Relaxed structures from a DFT study of Hf on Si's site at the Frank partial of interstitial type in Si (Fd-3m)

They can include metastable forms and reference structures, such as a clean host or a free molecule. Learned potentials proposed many of the starting structures, and made any amorphous part.

The defect in the dipole's cell (HfSi623), relaxed in r2SCAN:
624
Lattice="20.0514 -20.3168 -0.0005 20.2121 20.3168 -0.0013 0 0 15.3992" pbc="T T T"
Si 25.357 -12.403 0.015
Si 25.369 -10.062 0.047
Si 18.647 -9.762 0.017
Si 14.115 -9.164 0.005
Si 20.896 -9.015 0.033
Si 14.13 -6.773 0.04
Si 27.856 2.923 0.047
Si 25.567 6.788 0.036
Si 18.797 9.02 0.034
Si 25.58 9.181 0
Si 21.045 9.769 0.013
Si 14.329 12.406 0.026
Si 27.654 -9.544 0.089
Si 27.661 -7.167 0.084
Si 20.918 -6.663 0.067
Si 29.925 -6.597 0.1
Si 23.201 -5.979 0.081
Si 16.364 -5.902 0.06
Si 23.233 -3.599 0.122
Si 16.375 -3.522 0.107
Si 25.529 -2.902 0.124
Si 11.797 -2.813 0.116
Si 18.651 -2.742 0.109
Si 25.447 -0.44 0.147
Si 20.954 0.378 0.146
Si 21.039 2.75 0.109
Si 23.324 3.526 0.106
Si 16.452 3.603 0.127
Si 23.333 5.91 0.056
Si 16.495 5.98 0.09
Si 9.779 6.557 0.124
Si 18.774 6.668 0.068
Si 12.044 7.138 0.11
Si 12.039 9.518 0.092
Si 14.32 10.06 0.056
Si 29.908 -4.22 0.16
Si 18.689 -0.369 0.164
Si 14.166 2.892 0.157
Si 9.76 4.161 0.171
Si 14.174 0.471 0.269
Si 27.734 0.484 0.302
Si 11.913 -0.297 0.42
Si 8.299 -1.341 1.474
Si 6.011 -1.137 1.603
Si 31.263 1.329 1.58
Si 5.954 1.124 1.661
Si 33.573 1.151 1.678
Si 3.845 1.953 1.748
Si 37.816 1.978 1.75
Si 22.08 18.347 1.741
Si 19.749 -19.149 1.763
Si 17.561 -15.997 1.849
Si 6.382 -4.767 1.843
Si 8.501 -3.636 1.841
Si 35.762 -1.927 1.787
Si 33.628 -1.109 1.753
Si 31.178 3.653 1.848
Si 33.302 4.784 1.847
Si 22.124 16.006 1.839
Si 19.933 19.157 1.765
Si 24.119 -16.064 1.874
Si 19.755 -15.207 1.863
Si 26.443 -13.257 1.941
Si 13.077 -13.206 1.874
Si 19.753 -12.876 1.901
Si 15.262 -12.234 1.893
Si 21.987 -12.152 1.919
Si 15.27 -9.876 1.927
Si 10.808 -9.571 1.894
Si 17.498 -9.024 1.945
Si 10.853 -7.193 1.888
Si 33.311 -4.717 1.915
Si 35.606 -4.237 1.881
Si 6.363 4.735 1.898
Si 28.843 7.219 1.891
Si 22.195 9.03 1.94
Si 28.885 9.597 1.89
Si 24.422 9.89 1.921
Si 17.701 12.155 1.92
Si 24.428 12.247 1.886
Si 19.935 12.883 1.898
Si 26.611 13.225 1.866
Si 19.929 15.215 1.86
Si 28.742 -10.449 2.021
Si 22.005 -9.818 1.956
Si 24.282 -9.201 1.975
Si 30.997 -7.508 2.03
Si 24.293 -6.839 2.005
Si 17.512 -6.663 1.981
Si 26.585 -6.277 2.023
Si 12.975 -6.031 1.969
Si 19.773 -5.893 1.996
Si 12.964 -3.595 2.031
Si 19.794 -3.53 2.031
Si 22.077 -2.802 2.04
Si 15.225 -2.737 2.041
Si 24.496 2.729 2.031
Si 19.886 3.528 2.032
Si 26.77 3.597 2.042
Si 19.918 5.892 1.995
Si 26.726 6.04 1.966
Si 13.109 6.204 2.038
Si 22.181 6.667 1.976
Si 15.388 6.827 2.013
Si 8.695 7.49 2.034
Si 15.408 9.191 1.981
Si 17.683 9.819 1.956
Si 10.957 10.434 2.021
Si 13.242 13.269 1.951
Si 26.625 -3.884 2.054
Si 28.979 -3.148 2.095
Si 22.076 -0.43 2.066
Si 24.322 0.319 2.107
Si 17.569 0.421 2.107
Si 17.597 2.798 2.054
Si 10.793 3.154 2.131
Si 13.072 3.797 2.074
Si 15.303 -0.342 2.167
Hf 27.137 -1.143 2.26
Si 10.876 0.716 2.421
Si 8.825 -0.071 3.337
Si 5.03 -1.927 3.549
Si 30.812 0.276 3.606
Si 7.153 1.593 3.58
Si 34.652 1.944 3.581
Si 20.759 -18.345 3.693
Si 32.402 -1.531 3.686
Si 2.874 -1.16 3.655
Si 36.826 -1.14 3.683
Si 2.844 1.153 3.672
Si 36.807 1.175 3.659
Si 18.914 18.355 3.69
Si 20.832 -16.003 3.783
Si 23.048 -15.267 3.801
Si 16.465 -15.229 3.778
Si 23.078 -12.954 3.841
Si 16.43 -12.908 3.815
Si 18.642 -12.105 3.83
Si 11.958 -10.222 3.821
Si 9.705 -6.539 3.804
Si 5.177 -4.215 3.758
Si 9.724 -4.15 3.788
Si 32.222 -3.849 3.838
Si 7.446 3.878 3.82
Si 30.009 4.218 3.806
Si 34.508 4.235 3.767
Si 30.003 6.589 3.809
Si 32.136 7.736 3.806
Si 25.581 9.181 3.848
Si 27.74 10.253 3.816
Si 21.048 12.111 3.825
Si 27.782 12.617 3.796
Si 23.26 12.921 3.807
Si 16.609 12.961 3.841
Si 23.221 15.242 3.769
Si 16.633 15.275 3.803
Si 18.85 16.012 3.78
Si 25.357 -12.4 3.867
Si 25.371 -10.058 3.902
Si 18.643 -9.766 3.867
Si 27.655 -9.534 3.942
Si 14.119 -9.16 3.856
Si 20.891 -9.024 3.884
Si 14.133 -6.77 3.891
Si 20.907 -6.677 3.918
Si 23.184 -6.004 3.936
Si 16.368 -5.899 3.912
Si 28.028 2.81 3.948
Si 23.328 3.523 3.94
Si 23.337 5.907 3.9
Si 16.496 5.979 3.94
Si 18.775 6.668 3.917
Si 25.569 6.788 3.882
Si 18.797 9.02 3.883
Si 12.039 9.518 3.945
Si 21.045 9.769 3.862
Si 14.32 10.058 3.904
Si 14.33 12.403 3.872
Si 27.663 -7.153 3.967
Si 29.927 -6.582 3.978
Si 29.917 -4.199 4
Si 23.203 -3.637 3.955
Si 16.38 -3.52 3.959
Si 25.475 -2.964 3.988
Si 11.797 -2.813 3.967
Si 18.658 -2.74 3.965
Si 18.713 -0.368 4.023
Si 20.991 0.375 4.01
Si 21.045 2.748 3.956
Si 14.166 2.892 4.008
Si 16.453 3.603 3.977
Si 9.758 4.161 4.021
Si 9.778 6.557 3.975
Si 12.042 7.138 3.96
Si 25.44 -0.506 4.07
Si 28.526 0.314 4.056
Si 14.173 0.471 4.12
Si 11.912 -0.297 4.271
Si 8.295 -1.34 5.324
Si 6.007 -1.137 5.452
Si 33.733 -1.105 5.549
Si 5.951 1.124 5.51
Si 31.599 1.472 5.463
Si 19.744 -19.147 5.613
Si 35.837 -1.948 5.611
Si 33.833 1.158 5.556
Si 3.841 1.953 5.598
Si 37.81 1.98 5.603
Si 22.077 18.35 5.589
Si 19.928 19.158 5.612
Si 24.118 -16.064 5.723
Si 17.562 -15.994 5.699
Si 19.757 -15.205 5.713
Si 13.101 -13.179 5.731
Si 15.28 -12.216 5.747
Si 10.809 -9.57 5.745
Si 10.854 -7.193 5.739
Si 6.381 -4.766 5.692
Si 35.62 -4.247 5.729
Si 8.5 -3.635 5.69
Si 31.233 3.734 5.723
Si 6.362 4.736 5.748
Si 33.344 4.822 5.713
Si 28.843 7.223 5.74
Si 28.885 9.6 5.743
Si 24.428 12.247 5.735
Si 19.935 12.884 5.746
Si 26.61 13.226 5.716
Si 19.93 15.215 5.708
Si 22.123 16.009 5.687
Si 26.443 -13.256 5.791
Si 19.756 -12.874 5.751
Si 21.991 -12.147 5.77
Si 15.279 -9.863 5.779
Si 22.012 -9.812 5.807
Si 24.288 -9.185 5.828
Si 17.506 -9.014 5.796
Si 17.52 -6.653 5.833
Si 12.976 -6.031 5.819
Si 19.782 -5.883 5.848
Si 33.32 -4.721 5.755
Si 26.782 3.591 5.835
Si 19.919 5.891 5.843
Si 26.733 6.036 5.801
Si 22.182 6.664 5.821
Si 22.196 9.028 5.788
Si 15.408 9.191 5.829
Si 17.682 9.82 5.804
Si 24.422 9.89 5.768
Si 17.7 12.156 5.768
Si 13.249 13.266 5.796
Si 28.742 -10.446 5.873
Si 31.003 -7.509 5.887
Si 24.311 -6.821 5.859
Si 26.592 -6.197 5.881
Si 26.648 -3.783 5.911
Si 12.965 -3.595 5.881
Si 19.816 -3.518 5.883
Si 22.107 -2.792 5.896
Si 15.226 -2.738 5.891
Si 22.154 -0.414 5.931
Si 17.599 2.797 5.902
Si 24.508 2.758 5.861
Si 19.889 3.527 5.878
Si 13.07 3.797 5.923
Si 13.108 6.204 5.888
Si 15.387 6.827 5.861
Si 8.695 7.492 5.884
Si 10.959 10.433 5.876
Si 28.93 -3.129 5.957
Si 15.305 -0.343 6.015
Si 17.572 0.42 5.955
Si 24.429 0.363 6.002
Si 10.792 3.153 5.98
Si 28.918 -0.676 6.229
Si 10.872 0.716 6.271
Si 8.822 -0.07 7.186
Si 30.925 0.116 7.229
Si 5.026 -1.925 7.399
Si 7.149 1.593 7.431
Si 20.754 -18.345 7.546
Si 32.567 -1.566 7.489
Si 2.87 -1.16 7.507
Si 36.84 -1.144 7.538
Si 2.84 1.153 7.523
Si 34.742 1.958 7.497
Si 18.925 18.352 7.547
Si 20.832 -16.003 7.634
Si 16.484 -15.218 7.636
Si 5.176 -4.214 7.607
Si 9.723 -4.149 7.638
Si 36.872 1.169 7.553
Si 34.533 4.246 7.63
Si 27.78 12.619 7.646
Si 23.219 15.244 7.617
Si 18.856 16.01 7.632
Si 23.049 -15.266 7.651
Si 23.08 -12.952 7.692
Si 16.442 -12.898 7.669
Si 25.359 -12.396 7.716
Si 18.652 -12.095 7.682
Si 11.955 -10.226 7.672
Si 18.654 -9.755 7.718
Si 14.117 -9.162 7.706
Si 20.901 -9.009 7.735
Si 14.133 -6.771 7.741
Si 9.704 -6.538 7.653
Si 32.249 -3.856 7.679
Si 7.445 3.878 7.669
Si 29.978 4.192 7.655
Si 23.337 5.909 7.747
Si 29.987 6.576 7.662
Si 25.572 6.783 7.722
Si 32.128 7.729 7.655
Si 18.796 9.021 7.731
Si 25.581 9.179 7.693
Si 21.044 9.77 7.708
Si 27.738 10.256 7.666
Si 21.047 12.112 7.673
Si 14.333 12.403 7.72
Si 23.257 12.924 7.654
Si 16.613 12.958 7.694
Si 16.639 15.272 7.656
Si 25.375 -10.052 7.751
Si 27.659 -9.521 7.791
Si 27.66 -7.138 7.803
Si 20.925 -6.658 7.769
Si 29.923 -6.555 7.818
Si 23.205 -5.971 7.785
Si 16.368 -5.899 7.762
Si 23.253 -3.595 7.818
Si 16.382 -3.519 7.808
Si 25.54 -2.886 7.84
Si 11.796 -2.813 7.816
Si 18.662 -2.739 7.812
Si 21.05 2.748 7.802
Si 27.917 2.833 7.796
Si 23.333 3.525 7.786
Si 16.452 3.603 7.824
Si 16.495 5.979 7.788
Si 9.778 6.557 7.824
Si 18.774 6.669 7.764
Si 12.043 7.137 7.812
Si 12.04 9.518 7.797
Si 14.321 10.058 7.753
Si 29.936 -4.157 7.854
Si 25.568 -0.465 7.941
Si 18.719 -0.368 7.867
Si 21.001 0.374 7.852
Si 14.166 2.891 7.855
Si 9.757 4.161 7.871
Si 14.172 0.47 7.966
Si 11.911 -0.298 8.118
Si 27.832 0.312 8.065
Si 8.291 -1.34 9.174
Si 31.416 1.364 9.219
Si 6.002 -1.137 9.304
Si 33.754 -1.107 9.42
Si 5.947 1.124 9.362
Si 33.7 1.155 9.359
Si 22.08 18.347 9.445
Si 19.771 -19.15 9.485
Si 6.379 -4.764 9.541
Si 8.498 -3.634 9.539
Si 35.856 -1.945 9.474
Si 3.836 1.952 9.452
Si 37.847 1.981 9.487
Si 22.126 16.006 9.54
Si 19.933 19.156 9.472
Si 24.118 -16.065 9.574
Si 17.572 -15.993 9.555
Si 19.764 -15.203 9.566
Si 26.443 -13.255 9.64
Si 13.087 -13.2 9.577
Si 19.76 -12.871 9.603
Si 15.269 -12.227 9.595
Si 21.993 -12.145 9.62
Si 15.275 -9.871 9.628
Si 10.808 -9.569 9.595
Si 17.503 -9.017 9.645
Si 10.853 -7.191 9.588
Si 33.326 -4.727 9.604
Si 35.622 -4.245 9.58
Si 31.202 3.663 9.552
Si 6.362 4.736 9.597
Si 33.319 4.792 9.558
Si 28.839 7.227 9.592
Si 22.193 9.032 9.635
Si 28.884 9.603 9.592
Si 24.418 9.896 9.61
Si 17.703 12.154 9.62
Si 24.425 12.252 9.581
Si 19.937 12.882 9.598
Si 26.608 13.228 9.564
Si 13.251 13.263 9.645
Si 19.931 15.214 9.562
Si 28.742 -10.444 9.719
Si 22.013 -9.81 9.656
Si 24.288 -9.184 9.676
Si 31 -7.492 9.729
Si 24.312 -6.82 9.706
Si 17.519 -6.656 9.682
Si 26.591 -6.202 9.729
Si 12.976 -6.031 9.669
Si 19.782 -5.882 9.696
Si 12.965 -3.595 9.73
Si 19.815 -3.519 9.732
Si 22.103 -2.788 9.742
Si 15.227 -2.737 9.74
Si 17.597 2.798 9.749
Si 24.481 2.751 9.723
Si 19.886 3.529 9.722
Si 26.741 3.613 9.708
Si 19.916 5.893 9.69
Si 26.722 6.053 9.657
Si 13.11 6.201 9.737
Si 22.178 6.668 9.667
Si 15.389 6.826 9.711
Si 8.695 7.493 9.733
Si 15.409 9.19 9.679
Si 17.684 9.818 9.655
Si 10.956 10.443 9.721
Si 26.634 -3.794 9.758
Si 28.91 -3.143 9.815
Si 22.135 -0.412 9.786
Si 17.569 0.421 9.797
Si 24.404 0.354 9.824
Si 10.792 3.153 9.829
Si 13.072 3.795 9.772
Si 15.303 -0.342 9.861
Si 28.831 -0.7 10.087
Si 10.873 0.715 10.118
Si 8.824 -0.071 11.034
Si 30.859 0.087 11.072
Si 5.025 -1.926 11.254
Si 32.531 -1.579 11.325
Si 7.153 1.593 11.278
Si 34.65 1.94 11.312
Si 20.765 -18.346 11.416
Si 2.869 -1.161 11.364
Si 36.837 -1.143 11.404
Si 2.848 1.151 11.385
Si 36.806 1.17 11.384
Si 18.922 18.354 11.406
Si 20.835 -16.003 11.487
Si 23.051 -15.265 11.503
Si 16.472 -15.228 11.483
Si 23.081 -12.952 11.542
Si 16.433 -12.906 11.517
Si 18.646 -12.1 11.53
Si 11.955 -10.229 11.52
Si 9.704 -6.537 11.502
Si 5.177 -4.215 11.459
Si 9.723 -4.148 11.486
Si 32.245 -3.869 11.528
Si 7.446 3.878 11.518
Si 29.972 4.175 11.492
Si 34.515 4.233 11.475
Si 29.99 6.565 11.504
Si 32.125 7.724 11.502
Si 25.573 9.197 11.538
Si 27.735 10.261 11.514
Si 21.047 12.11 11.526
Si 27.779 12.622 11.494
Si 23.26 12.919 11.507
Si 16.613 12.959 11.544
Si 23.221 15.241 11.471
Si 16.636 15.273 11.509
Si 18.853 16.011 11.484
Si 25.36 -12.396 11.566
Si 25.375 -10.053 11.598
Si 18.649 -9.76 11.567
Si 27.659 -9.526 11.639
Si 14.116 -9.164 11.555
Si 20.898 -9.012 11.583
Si 27.658 -7.144 11.649
Si 14.132 -6.772 11.59
Si 20.922 -6.662 11.617
Si 23.2 -5.975 11.632
Si 16.367 -5.9 11.61
Si 27.899 2.835 11.647
Si 23.308 3.537 11.633
Si 23.325 5.919 11.597
Si 16.496 5.98 11.638
Si 18.775 6.668 11.615
Si 25.553 6.811 11.565
Si 18.797 9.02 11.583
Si 12.04 9.515 11.638
Si 21.046 9.768 11.561
Si 14.322 10.056 11.603
Si 14.334 12.4 11.57
Si 29.919 -6.555 11.668
Si 29.932 -4.153 11.714
Si 23.244 -3.599 11.664
Si 16.381 -3.521 11.657
Si 25.528 -2.89 11.687
Si 11.796 -2.812 11.665
Si 18.659 -2.74 11.66
Si 18.701 -0.368 11.714
Si 20.972 0.379 11.693
Si 21.032 2.752 11.652
Si 14.167 2.891 11.705
Si 16.454 3.604 11.674
Si 9.759 4.16 11.72
Si 9.779 6.556 11.672
Si 12.044 7.135 11.657
Si 25.532 -0.467 11.774
Si 14.172 0.471 11.814
Si 27.789 0.305 11.935
Si 11.912 -0.297 11.967
Si 8.298 -1.34 13.023
Si 31.361 1.347 13.084
Si 6.011 -1.137 13.153
Si 5.961 1.124 13.213
Si 33.652 1.149 13.208
Si 19.73 -19.149 13.329
Si 35.817 -1.941 13.325
Si 33.702 -1.113 13.275
Si 3.853 1.953 13.302
Si 37.79 1.975 13.327
Si 22.072 18.349 13.301
Si 19.921 19.156 13.332
Si 24.12 -16.064 13.424
Si 17.561 -15.998 13.403
Si 19.756 -15.207 13.414
Si 13.081 -13.206 13.425
Si 15.264 -12.231 13.444
Si 10.807 -9.569 13.442
Si 10.852 -7.192 13.436
Si 6.381 -4.766 13.393
Si 35.613 -4.245 13.431
Si 8.501 -3.635 13.39
Si 31.19 3.655 13.396
Si 6.364 4.735 13.447
Si 33.31 4.785 13.404
Si 28.839 7.227 13.432
Si 28.884 9.603 13.437
Si 24.428 12.247 13.436
Si 19.935 12.883 13.449
Si 26.61 13.226 13.416
Si 19.929 15.215 13.413
Si 22.123 16.007 13.391
Si 26.444 -13.258 13.489
Si 19.753 -12.876 13.452
Si 21.988 -12.15 13.469
Si 15.272 -9.874 13.477
Si 22.008 -9.815 13.505
Si 24.283 -9.191 13.525
Si 17.5 -9.02 13.494
Si 17.515 -6.659 13.531
Si 12.974 -6.031 13.518
Si 19.778 -5.886 13.545
Si 33.317 -4.731 13.46
Si 26.707 3.668 13.525
Si 19.917 5.893 13.544
Si 26.706 6.086 13.488
Si 22.18 6.666 13.526
Si 22.194 9.029 13.49
Si 15.408 9.192 13.531
Si 17.683 9.819 13.506
Si 24.421 9.889 13.47
Si 17.7 12.156 13.472
Si 13.249 13.259 13.495
Si 28.743 -10.451 13.565
Si 31.003 -7.515 13.566
Si 24.305 -6.828 13.553
Si 26.584 -6.217 13.574
Si 26.629 -3.812 13.597
Si 12.963 -3.595 13.579
Si 19.809 -3.522 13.583
Si 22.098 -2.79 13.589
Si 15.223 -2.738 13.588
Si 22.089 -0.413 13.626
Si 17.559 0.421 13.647
Si 24.337 0.372 13.618
Si 17.596 2.798 13.602
Si 24.461 2.771 13.566
Si 19.885 3.53 13.58
Si 13.072 3.797 13.622
Si 13.11 6.204 13.587
Si 15.389 6.827 13.562
Si 8.696 7.488 13.582
Si 10.958 10.428 13.564
Si 28.895 -3.155 13.681
Si 15.296 -0.343 13.711
Si 10.793 3.153 13.679
Si 28.772 -0.7 13.953
Si 10.878 0.716 13.969
Si 8.829 -0.073 14.886
Si 30.788 0.079 14.949
Si 5.033 -1.927 15.1
Si 7.159 1.593 15.132
Si 20.762 -18.346 15.245
Si 32.476 -1.583 15.187
Si 2.878 -1.161 15.208
Si 2.847 1.152 15.222
Si 36.765 1.169 15.24
Si 34.596 1.927 15.177
Si 20.832 -16.004 15.334
Si 16.465 -15.232 15.33
Si 5.178 -4.216 15.308
Si 9.724 -4.149 15.337
Si 36.795 -1.144 15.262
Si 29.971 4.19 15.336
Si 34.508 4.226 15.322
Si 29.987 6.575 15.35
Si 32.123 7.728 15.35
Si 27.781 12.617 15.345
Si 23.221 15.241 15.319
Si 18.849 16.012 15.334
Si 18.891 18.357 15.26
Si 23.048 -15.268 15.351
Si 23.077 -12.956 15.39
Si 16.428 -12.91 15.365
Si 18.642 -12.103 15.379
Si 11.953 -10.227 15.368
Si 9.705 -6.539 15.352
Si 32.22 -3.88 15.382
Si 7.447 3.879 15.369
Si 27.739 10.254 15.365
Si 21.048 12.111 15.376
Si 23.26 12.92 15.357
Si 16.608 12.963 15.395
Si 16.632 15.278 15.36
